First-principles data

At the rev-vdW-DF2 level, the bond-breaking step RhH(CO)4* → Rh(CO)4* + H* on hydrogen-precovered rhodium (111), 9.9 H nm⁻² (simulation cell of 1.01 nm² in the surface plane) (remark: this method missed its lab check on clean surfaces' barriers; an adsorbed state may be short-lived; it may split as it lands) shows an activation barrier from the adsorbed reactant of 0.02 eV.

According to optB88-vdW//rev-vdW-DF2, the reaction SiH2I2* → SiH2I* + I* on Si-terminated NiSi2(111) precovered with 15.6 Ni per nm² (1.15 nm² cell) (remark: the same calculation in rev-vdW-DF2 missed its lab check on clean surfaces' barriers; an adsorbed state may be short-lived; it may split as it lands) has an activation barrier from the adsorbed reactant of 0.07 eV.

At the RPBE//rev-vdW-DF2 level, the H-elimination step cyclo[CH2CH2CH2CH2CH2CH2CHCH]* → cyclo[CH2CH2CH2CHCH2CH2CHCH]* + H* on an Ir(100) slab shows an activation barrier from the adsorbed reactant of 1.21 eV and an energy of the transition state relative to the gas-phase reactant of 0.61 eV.

According to rev-vdW-DF2, the surface reaction SiH2I2* → SiH2I* + I* on silicon-terminated CoSi2(111) precovered with 3.6 CO/nm² (simulation cell of 1.12 nm² in the surface plane) (remark: this method missed its lab check on clean surfaces' barriers) has an activation barrier from the adsorbed reactant of 0.40 eV, a reverse activation barrier from the separately adsorbed products of 1.11 eV and an energy of the transition state less that on the clean surface, both relative to the gas of 0.00 eV.

At the optB88-vdW//rev-vdW-DF2 level, CH3OH* → CH3* + OH* over Ru(0001) precovered with acetylacetonate at 2.5 nm⁻² (1.59 nm² cell, acac: acetylacetonate) (remark: the same calculation in rev-vdW-DF2 missed its lab check on clean surfaces' barriers; the barrier may be too high, as the path starts above the reactants' lowest state; the barrier may be too low, as DFT didn't follow the whole path) shows an activation barrier from the adsorbed reactant of 1.53 eV, a reverse activation barrier from the separately adsorbed products of 2.42 eV and an energy of the transition state relative to the gas-phase reactant of 0.64 eV.

According to optB88-vdW//rev-vdW-DF2, the decomposition of surface-bound SiF4 to surface-bound SiF3 and fluorine adatom on Pt(111) (remark: the same calculation in rev-vdW-DF2 missed its lab check) has an activation barrier from the adsorbed reactant of 1.15 eV and an energy of the transition state relative to the gas-phase reactant of 0.85 eV.

According to optB88-vdW//rev-vdW-DF2, the reaction MoH2(EtCp)2* → MoH2(EtCp)* + (EtCp)* on Mo(110) precovered with 9.1 O per nm² (simulation cell of 1.75 nm² in the surface plane) (remark: the same calculation in rev-vdW-DF2 missed its lab check on clean surfaces' barriers; an adsorbate's ring lies on the surface, and has nearly left its metal) has an activation barrier from the adsorbed reactant of 0.17 eV.

At the r2SCAN+rVV10//rev-vdW-DF2 level, the reaction hfac* → CF2C(O)CHC(CF3)O* + F* on Al/Cu-terminated θ-CuAl2(101) (hfac: hexafluoroacetylacetonate) (remark: the same calculation in rev-vdW-DF2 missed its lab check; the surface itself rearranges) shows an activation barrier from the adsorbed reactant of 0.29 eV.

At the RPBE//rev-vdW-DF2 level, the reaction Hf(N(CH3)2)4(NH)* → Hf(N(CH3)2)3(NH)* + N(CH3)2* on Hf/N-terminated HfN(100) shows an activation barrier from the adsorbed reactant of 0.46 eV.

According to RPBE//rev-vdW-DF2, SiH3CH3(ads) → CH3(ads) + SiH3(ads) on Si-terminated TiSi2(111) (C54 phase) precovered with 3.7×10¹⁴ N(CH3)2 per cm² (simulation cell of 1.36 nm² in the surface plane) (remark: the layer rearranges into a higher form than its reference, and a lower one may exist; the reactant is unbound in this method, so this means little) has an activation barrier from the adsorbed reactant of 2.41 eV.

At the r2SCAN+rVV10//rev-vdW-DF2 level, the reaction Al(CH3CH(CH2)CH3)3Cl* → Al(CH3CH(CH2)CH3)2Cl* + CH3CH(CH2)CH3* on Al/Cu-terminated η2-CuAl(001) (axes b < c < a) (remark: the same calculation in rev-vdW-DF2 missed its lab check) shows an activation barrier from the adsorbed reactant of 0.82 eV.

At the r2SCAN+rVV10//rev-vdW-DF2 level, the reaction Al(C2H5)2F* → Al(C2H5)2* + F* on Al/Ru-terminated RuAl(110) (remark: the same calculation in rev-vdW-DF2 missed its lab check; the slab's lower magnetic state isn't used; the top lies below the separated reactants or products) shows an activation barrier from the adsorbed reactant of 0.44 eV and an energy of the transition state relative to the gas-phase reactant of -1.92 eV.

At the rev-vdW-DF2 level, Al(C2H5)* → Al* + C2H5* on the Al-terminated Ni2Al3(10-11) surface (remark: this method missed its lab check; the barrier may be too low, as DFT didn't follow the whole path) shows an activation barrier from the adsorbed reactant of 0.70 eV.

At the rev-vdW-DF2 level, SiH3SiH(ads) → SiH3(ads) + SiH(ads) on HfSi(210) (Si termination, cell axes b < c < a) (remark: this method missed its lab check; an adsorbate has partly split) shows an activation barrier from the adsorbed reactant of 0.60 eV.

At the RPBE//rev-vdW-DF2 level, the reaction NiCp2* → Ni(Cp)* + (Cp)* on Ni/Si-terminated NiSi(111) precovered with 1.3 (Cp) per nm² (1.54 nm² cell) (remark: the saddle is mainly another motion than the bond's breaking) shows an activation barrier from the adsorbed reactant of 1.22 eV.

According to rev-vdW-DF2, Si<sub>2</sub>Cl<sub>6</sub>* → SiCl<sub>2</sub>SiCl<sub>3</sub>* + Cl* on the Mo/Si-terminated (110) surface of tetragonal MoSi<sub>2</sub> (remark: this method missed its lab check; the barrier may be too low, as DFT didn't follow the whole path; it probably has a faster way to split) has an activation barrier from the adsorbed reactant of 0.06 eV and an energy of the transition state relative to the gas-phase reactant of -2.04 eV.

At the RPBE//rev-vdW-DF2 level, Si3H8* → SiH3SiH2* + SiH3* on Si/NbSi2(10-12) (Si-terminated substrate, 13.7 added Si/nm²) (simulation cell of 1.53 nm² in the surface plane) (remark: the layer has a lower arrangement that the search missed; the reactant is unbound in this method, so this means little) shows an activation barrier from the adsorbed reactant of 1.10 eV.

According to RPBE//rev-vdW-DF2, the reaction Pt(CH2CHCH2)2* → Pt(CH2CHCH2)* + CH2CHCH2* on Si-terminated PtSi(011) (axes b < a < c) precovered with 2.5 H per nm² (simulation cell of 1.58 nm² in the surface plane) (remark: the saddle is mainly another motion than the bond's breaking) has an activation barrier from the adsorbed reactant of 0.25 eV, an energy of the transition state relative to the gas-phase reactant of -2.05 eV and an energy of the transition state less that on the clean surface, both relative to the gas of -0.03 eV.

At the r2SCAN+rVV10//rev-vdW-DF2 level, the reaction AlH(CH3)2* → AlH(CH3)* + CH3* on Al/Ni-terminated NiAl(110) precovered with 1.2 iPr-amd per nm² (1.64 nm² cell, iPr-amd: N,N'-diisopropylacetamidinate) (remark: the same calculation in rev-vdW-DF2 missed its lab check on clean surfaces' barriers) shows an activation barrier from the adsorbed reactant of 0.38 eV, a reverse activation barrier from the separately adsorbed products of 0.30 eV and an energy of the transition state relative to the gas-phase reactant of -1.60 eV.

At the rev-vdW-DF2 level, the SiIOCH(CH3)2* fragmentation step giving CH3CH(CH3)O* + SiI* on a Ti5Si3(0001) slab with an Si/Ti mixed termination (remark: this method missed its lab check; the program warned about an electronic state; the barrier may be too low, as DFT didn't follow the whole path) shows an activation barrier from the adsorbed reactant of 0.52 eV.